Computed values

[PBE] CdMg2O4Zn (P4mm), neutral vacant Zn site, 32-atom cell: mean outward relaxation of the nearest neighbours around the defect = 0.173 Å, largest atomic shift in the host crystal = 0.199 Å
[PBE+D3(BJ)] Se4TaTi (P-6m2), neutral Ti-on-Ta antisite, 24-atom cell: mean outward relaxation of the nearest neighbours around the defect = -0.017 Å, largest atomic shift in the host crystal = 0.081 Å
[PBE] IrNiSi2 (Pmn21), neutral vacant Si site (site 2 of 2), 32-atom cell: mean outward relaxation of the nearest neighbours around the defect = -0.017 Å, largest atomic shift in the host crystal = 0.121 Å
[PBEsol] Hg2ZnSeTe2 (Imm2), neutral Se-on-Hg antisite (next to 4 Te), 30-atom cell: mean outward relaxation of the nearest neighbours around the defect = 0.020 Å, largest atomic shift in the host crystal = 0.321 Å
[r2SCAN] As2BGa (R3m), neutral As-on-Ga antisite, 28-atom cell: mean outward relaxation of the nearest neighbours around the defect = 0.123 Å, largest atomic shift in the host crystal = 0.306 Å
[r2SCAN] Co3Ni2Si10 (C2/m), neutral vacant Si site (site 3 of 5), 45-atom cell: mean outward relaxation of the nearest neighbours around the defect = -0.023 Å, largest atomic shift in the host crystal = 0.041 Å
[PBE] CdHgSSe (R3m), neutral vacant Hg site, 28-atom cell: mean outward relaxation of the nearest neighbours around the defect = -0.232 Å, largest atomic shift in the host crystal = 0.292 Å
[LDA] ordered Al0.75In0.25N (Pm-3m), neutral vacant In site, 32-atom cell: mean outward relaxation of the nearest neighbours around the defect = -0.009 Å, largest atomic shift in the host crystal = 0.101 Å
[PBEsol] diplatinum silicide (Pt2Si) (P31m), neutral vacant Pt site (11-fold site), 27-atom cell: mean outward relaxation of the nearest neighbours around the defect = 0.018 Å, largest atomic shift in the host crystal = 0.271 Å
[r2SCAN] D019 Ni3Zr (P63/mmc), neutral vacant Zr site, 24-atom cell: mean outward relaxation of the nearest neighbours around the defect = -0.074 Å, largest atomic shift in the host crystal = 0.081 Å
[PBEsol] GaAlAsSb (R3m), neutral Al vacancy, 28-atom cell: mean outward relaxation of the nearest neighbours around the defect = -0.400 Å, largest atomic shift in the host crystal = 0.451 Å
[PBEsol] Al3Ga4Sb7 (Cm), neutral vacant Sb site (site 4 of 7), 42-atom cell: mean outward relaxation of the nearest neighbours around the defect = -0.432 Å, largest atomic shift in the host crystal = 0.767 Å
[PBEsol] Hf2Zr4CN5 (P3m1), neutral Zr vacancy (site 4 of 4), 36-atom cell: mean outward relaxation of the nearest neighbours around the defect = 0.079 Å, largest atomic shift in the host crystal = 0.098 Å
[r2SCAN+D3(BJ)] ZrSSe (P3m1), neutral S vacancy (site 1 of 3), 36-atom cell: mean outward relaxation of the nearest neighbours around the defect = 0.069 Å, largest atomic shift in the host crystal = 0.071 Å
[PBE] In3P2As (I-4m2), neutral P vacancy, 30-atom cell: mean outward relaxation of the nearest neighbours around the defect = -0.178 Å, largest atomic shift in the host crystal = 0.392 Å
[PBEsol] Ti4Co7Ge6 (Im-3m), neutral Ti vacancy, 34-atom cell: mean outward relaxation of the nearest neighbours around the defect = -0.043 Å, largest atomic shift in the host crystal = 0.131 Å